Calculated properties

| Compound | Symmetry | Functional | V/N [Å³/atom] |
|---|---|---|---|
| Al3Ga3In2N8 | Pm, no. 6 | r²SCAN | 12.0 |
| Sc2YAlO6 | P4/mmm, no. 123 | PBEsol | 12.6 |